DFT results

amorphous InGaZnO4 of low density (5.53 g/cm³), Zn atom (bonded to 5 O; 2.86 Å from the defect) at interstitial H (charge +1; as a hydroxyl; nearest metals Ga at 2.4 Å, Ga at 2.6 Å, Zn at 2.6 Å, Zn at 2.9 Å and Ga at 3.0 Å)
functional: DFT-r2SCAN
remark: such values missed their lab check; a learned potential made the glass
electric quadrupole interaction constant C_Q(⁶⁷Zn): -10.4 MHz
asymmetry parameter η of the electric field gradient tensor: 0.47